Calculated properties

CoNiAg in Imm2, on the lattice of CoNiCu / DFT-PBEsol (remark: without LO-TO splitting) / maximum zone-center phonon frequency (no LO-TO splitting) 334 cm-1
Sc₃In₂N₅ in R3̄m / DFT-PBEsol / V/N 12 Å³/atom
HfSeH₂ in R3m / DFT (LDA) / G_Hill 80.36 GPa / E_VRH 198.9 GPa / elastic tensor component C11 259.1 GPa / elastic tensor component C12 79.33 GPa / elastic tensor component C13 44.37 GPa
vacancy-ordered double perovskite cesium hexabromoplatinate / DFT-r2SCAN / mass per unit volume 4.962 g/cm^3 / average nearest-neighbor distance 2.790 angstrom / lattice parameter a 10.80 angstrom / average distance from the Pt site to its 6 nearest neighbors 2.495 angstrom; vs measured: a = 10.65 Å (K2PtCl6 type)
GaAl₇N₄As₄ in R3m / DFT-r2SCAN / V/N 16 Å³/atom
LuScInF7 in Amm2 / DFT-PBEsol / CBM effective mass 1.25 mₑ
Sr₂AsCl in R3̄m / AM05 (remark: doubtful) / CBM effective mass 0.43 mₑ
silver aluminum selenide in P4̄m2, biaxially strained by +1.5% in the (001) plane / DFT-PBEsol / min. optical phonon freq. at Γ (imag. as negative) 45.92 cm-1 / phonon thermal conductivity along the c-axis at room temperature 1.320 W m⁻¹ K⁻¹